Calculated properties

Al2Ti (Cmmm), jump of one host Al atom into a neighboring Al vacancy, 2.71 Å jump with fractional vector 0.5, -0.15, 0, from the 4j Al site to an equivalent one, with the a axis shorter than b
functional: r²SCAN
remark: not checked against measurements
saddle-point energy relative to the initial state: 0.73 eV

amorphous SiO2 surface with OH at an areal density of 4.1 nm⁻², O atom (in C6H15O3Si; bonded to C and Si; one of 2 alike) of the adsorbed product of the step O-H* + Si(OEt)4 → O-Si(OEt)3* + EtOH, coverage 0.69 × 10¹⁴ cm⁻²
functional: r²SCAN ΔSCF on r²SCAN+rVV10 geometries
remark: its lab check passed, but had no case like this; one small patch, and a learned potential made the glass; the surface is metastable, as it has a lower form; the product may have lower forms
O 1s XPS peak position on a binding-energy scale zeroed at the adsorbate-free surface's vacuum level and calibrated with one measured line: 537.75 eV
XPS chemical shift of O 1s from the substrate component: -0.45 eV
O 1s CLS in the initial-state approximation, relative to the substrate peak: -0.57 eV
O 1s core-level shift from the substrate line (final-state part only): 0.12 eV

IrH adsorbed on Si-terminated IrSi(011) (axes b < a < c)
functional: rev-vdW-DF2
remark: this method missed its lab check
reaction energy for formation from Ir(s) and H2(g): 0.61 eV

one HCl molecule on free-standing monolayer h-BN with a four-atom hole (one N and its three neighbours) whose 6 rim atoms are replaced by O
functional: transition-state theory on r²SCAN+rVV10
remark: not checked against measurements; rough, by a factor of ten or more; no tunnelling
log10 of the through-sheet barrier-crossing rate (s⁻¹ per pore, from the gas phase at 1 bar, 25 °C): -23.1
log10 of the frequency factor in s⁻¹ for passage through a single pore from the gas at 1 bar, 25 °C: 3.8
log10 of the through-sheet barrier-crossing rate (s⁻¹ per pore, from the gas phase at 1 bar, 400 °C): -7.5
log10 of the frequency factor in s⁻¹ for passage through a single pore from the gas at 1 bar, 400 °C: 4.4

amorphous oxide with a metal composition of In:Ga:Zn = 1:3:6, Zn atom (bonded to 5 O; 3.31 Å from the defect) at interstitial H (charge -1; as a hydroxyl; nearest metals Zn at 2.4 Å, Zn at 2.5 Å, Ga at 2.8 Å, Ga at 2.9 Å and Zn at 2.9 Å)
functional: HSE06 on r²SCAN geometries
remark: such values missed their lab check; a learned potential made the glass; it may ionize in a larger cell; metals trap two of the electrons, and in HSE06 such forms are almost never as stable as charge +1
electric quadrupole interaction constant C_Q(⁶⁷Zn): -16.9 MHz

a-HfO2 slab with 6.7 surface OH per nm², inhibitor layer of butyl(dimethylamino)dimethylsilane (bound by SiMe2(nBu)(NMe2) + H* → SiC6H15* + C2H7N), surface cell area 1.19 nm²
functional: ωB97M-V//r²SCAN+rVV10
remark: r2SCAN+rVV10 missed its lab check on layers' densities and losses; one patch of a glass that a learned potential made
mean reaction energy of the molecules added between 0 and 0.8 per nm²: -1.49 eV
mean reaction energy of the molecules added between 0.8 and 1.7 per nm²: -1.28 eV
mean reaction energy of the molecules added between 1.7 and 2.5 per nm²: -1.05 eV
mean reaction energy of the molecules added between 2.5 and 3.3 per nm²: -0.43 eV

amorphous SiC:H dielectric whose H atomic fraction is 42% (represented by Si40C44H60), reaction Si-H + H2 → Si-H + H2 of one molecule with one Si-H bond, for one typical Si–H bond of length 1.5 Å, with Si bound to 1 H and 3 C and the departing H bound to 1 Si
functional: r²SCAN+rVV10
remark: not checked against measurements; the glass is a bond-switching model
energy of the unreacted molecule adjacent to the bond vs. the isolated molecule and guest-free glass: 0.47 eV

platinum (Pt) (Fm-3m), S adatom on the (111) surface, hcp-bound S at the A step (2 Pt_edge, 1 Pt_terrace), unreconstructed (557) vicinal with 13.6 Å wide terraces, step coverage 1 S per 8.3 Å
functional: r²SCAN+rVV10 on rescaled PBEsol geometries
remark: not checked against measurements
energy relative to the most stable terrace site: -0.12 eV

gas-phase dissociative electron attachment e⁻ + AlH2(NHMe) → AlH2⁻ + NHMe
functional: ωB97M-V//ωB97X-D3(BJ)
remark: not checked against measurements
E_th (thermochemical, 0 K): 3.28 eV

zinc-blende Si0.5Ge0.5, N dopant on a Si site, an ordered alloy, charge 0, spin 1/2, about Td symmetry, nucleus: Ge with 4 Si at 2.40 to 2.43 Å, 4.1 Å from the atom with the most spin, mean of 12 alike
functional: HSE
remark: the isotropic part lacks core polarization
smallest-magnitude principal value of the ⁷³Ge hyperfine tensor: -8.95 MHz
intermediate-magnitude principal value of the ⁷³Ge hyperfine tensor: -9.22 MHz
⁷³Ge principal hyperfine coupling constant (largest in magnitude): -10.5 MHz

niobium arsenide (NbAs) (I41md), isolated 1.18 nm thick (001) slab, 8-atomic-layer asymmetric slab, ordered F adsorption on the Nb-terminated top side at 8.3 × 10¹⁴ atoms/cm², 300 K, conduction along the low-conductance in-plane <100> axis
functional: RPBE on rescaled r²SCAN geometries
remark: not checked against measurements
ballistic conductance per unit width G/W: 3.50 G₀/nm
ballistic conductance per unit cross-sectional area: 0.229 ×10¹⁵ S/m²
bulk-normalized ballistic conductance per area: 4.27
σ/σ_bulk in the constant relaxation time approximation with τ = τ_bulk: 2.68
fraction of the adsorbate-free film's ballistic conductance along the same lattice direction: 0.827

rutile TiO2 with 2 Lu for Ti and 1 O vacancy in 16 formula units, lowest arrangement found, stress-free, space group P1, the ideal rutile cell's axes a ≤ b, single domain at 0 K and fixed strain
functional: GGA-PBEsol
remark: the same calculation in r2SCAN+rVV10 missed its lab check; the rutile cell can't hold a distortion that may lower it; the cell is polar, so this may be a frozen ferroelectric's response; undoped rutile TiO2 comes out much too soft
orientationally averaged static dielectric constant: 110
static k-value in the a direction: 67.5
static relative permittivity along the b axis: 69.3
zero-frequency relative permittivity for E ∥ c: 194